Compound; Symmetry; Functional; Result
AuSrSbSe3; No. 11; r²SCAN+rVV10; centroid of the occupied Se 4p PDOS (E_F = 0) -3.12 eV
Au2EuCe; No. 11; r2SCAN meta-GGA; "average volume of cerium atoms by Bader partitioning 23.2 Å3; average volume of europium atoms by Bader partitioning 21.4 Å3; average volume of gold atoms by Bader partitioning 31.4 Å3"
Fe2CoSi; P4mm; r2SCAN meta-GGA; "electron occupation of the 3d subshell per iron atom 6.8; centroid of the occupied Fe 3d PDOS (E_F = 0) -2.77 eV; electron occupation of the 3d subshell per cobalt atom 7.9; centroid of the occupied Co 3d PDOS (E_F = 0) -2.67 eV; electron occupation of the 3p subshell per silicon atom 3.0; centroid of the occupied Si 3p PDOS (E_F = 0) -5.23 eV"
KSb2Se4; No. 2; r²SCAN+rVV10 shifted to the HSE06 gap; "theoretical offset of the absorption onset above the band gap 0.40 eV; direct absorption onset at α = 10 μm⁻¹ 2.19 eV; absorption coefficient at 589 nm from direct transitions 6.1 per μm; ideal PCE at 0.5 μm absorber thickness (direct transitions only) 17.2 %"
CuBa3Sb2O9; No. 36; r2SCAN meta-GGA; atomic volume 14.1 A^3/atom
ScAs3S6; No. 11; r²SCAN+rVV10; "elastic constant C11 44.9 GPa; elastic constant C12 24.0 GPa; elastic constant C13 17.2 GPa; elastic constant C22 116 GPa; elastic constant C23 21.4 GPa; elastic constant C33 25.0 GPa"
Zn4Rh2Mg3; No. 12; r2SCAN meta-GGA; "free-carrier plasma frequency 4.77 eV; rms Fermi velocity ⟨v_F²⟩^(1/2) 6.20 ×10⁵ m/s; ρ_0λ product 14.2 ×10⁻¹⁶ Ω m²; plasma frequency along the direction where it is lowest 4.48 eV; maximum Drude plasma frequency 5.20 eV; product of bulk resistivity and mean free path (ρ_0λ) along the optimal axis 12.7 ×10⁻¹⁶ Ω m²"
Pt4Pd3Hf; No. 71; r2SCAN meta-GGA; DOS at E_F 0.60 per eV per atom
Mn2O4B; No. 14; r²SCAN+U; "largest local spin moment inside an integration sphere 4.16 Bohr magnetons; energy difference E_non-AM − E_AM between the most stable non-altermagnetic and altermagnetic orders -12 meV per magnetic atom"
SrRh2SnBi; P4/nmm; r2SCAN meta-GGA; Fermi-level density of states g(E_F) in the presence of SOC 0.66 per eV per atom
Pd2Au6Sn; P42/mnm; r2SCAN meta-GGA; average imaginary part of the interband relative permittivity (800–2500 nm) 44
BiP3O9 (bismuth metaphosphate); No. 14; r2SCAN meta-GGA; "distance to the convex hull 0.0 meV per atom; cohesive energy 5.09 eV/atom; crystal density 4.31 g cm⁻³; ΔE_f with SOC -2.119 eV/atom"
La2AgIn; Fm-3m; r2SCAN meta-GGA; "real permittivity ε′ at 633 nm -0.94; ε″(633 nm) 18"
ordered Y3AsTe0.5Se1.5; No. 12; r²SCAN+rVV10; "absorption cross section per particle volume (C_abs/V) for a small sphere immersed in water, 400 to 700 nm 16 μm²/μm³; absorption cross section per particle volume (C_abs/V) for a small sphere immersed in water, 700 to 1350 nm 24 μm²/μm³"
PdRhB; No. 12; r2SCAN meta-GGA; "hyperbolic bandwidth 0.00 eV; average imaginary part of the interband relative permittivity (800–2500 nm) 41"
PuLa3Tl4S8; No. 166; r²SCAN+rVV10; "Bader partial charge averaged over Tl sites 0.59 e; Bader partial charge averaged over La sites 1.90 e; Bader partial charge averaged over Pu sites 1.83 e; Bader partial charge averaged over S sites -1.24 e"
Cs3KOBr2; Immm; r²SCAN+rVV10; "m*_h,b 0.35 mₑ; m_h* along a 20 mₑ"
CrTa2; No. 139; r2SCAN meta-GGA; atomic volume 15.9 A^3/atom
AgYBaS3; No. 12; r²SCAN+rVV10; atomic volume 24.4 A^3/atom
K3CaIr2O9; P63/mmc; r2SCAN meta-GGA; heat of formation -1.49 eV/atom
C13H15NO4; P-1; r²SCAN+rVV10; "hole mass 2° off the a-axis 1.8 mₑ; effective mass of holes at 3° to the ac-plane normal 13 mₑ"
CuYCaTeS2; No. 63; r2SCAN meta-GGA; "elastic constant C44 -0.2 GPa; elastic constant C55 27.0 GPa; elastic constant C66 25.7 GPa"
AmCu2NaF8; No. 97; r2SCAN meta-GGA; "Cu-projected spin moment magnitude from a calculation with spin-orbit coupling 0.72 Bohr magnetons; Am-projected spin moment magnitude from a calculation with spin-orbit coupling 5.20 Bohr magnetons; spin contribution to the total magnetic moment with SOC 3.85 μB per formula unit"
Mo4Rh5Zn; P4/mmm; r2SCAN meta-GGA; atomic volume 14.3 A^3/atom
CsLiFe2Cl8; C2/m; HSE06 hybrid DFT; theoretical smallest direct band-gap energy E_g,dir 3.59 eV
LaZn2Si2; P4/nmm; r2SCAN meta-GGA; "minimum zinc–silicon bond distance d_min 2.42 Å; minimum lanthanum–silicon bond distance d_min 3.27 Å"
CsCuCl3 (cesium trichlorocuprate(II)); No. 178; r²SCAN+rVV10; heat of formation -1.48 eV/atom
FeLi4TeO6; No. 5; r²SCAN+U; "Bader partial charge averaged over Li sites 0.91 e; Bader partial charge averaged over Fe sites 1.43 e; Bader partial charge averaged over Te sites 3.37 e; Bader partial charge averaged over O sites -1.40 e"
LaAg2Al10; Fmmm; r2SCAN meta-GGA; ρλ figure of merit along the worst transport axis 17.7 ×10⁻¹⁶ Ω m²
SrPt2Ga5; Immm; r2SCAN meta-GGA; "unscreened Drude plasma frequency ħω_p 5.08 eV; lowest of the three principal unscreened plasma energies 4.40 eV; lowest plasmon energy 13.99 eV; LSPR quality factor −ε′/ε″ (λ = 633 nm) 0.45; solar absorptance α_s (opaque) 36 %; luminous transmittance of a 10 nm thick film 21 %"
AcNa2K2O4; No. 12; r2SCAN meta-GGA; "net magnetization 0.066 T; spin polarization ratio at the Fermi level -99 %"
PbCsPSe4; No. 11; r²SCAN+rVV10; "minimum phosphorus–selenium bond distance d_min 2.20 Å; minimum lead–selenium bond distance d_min 3.01 Å; minimum cesium–selenium bond distance d_min 3.56 Å"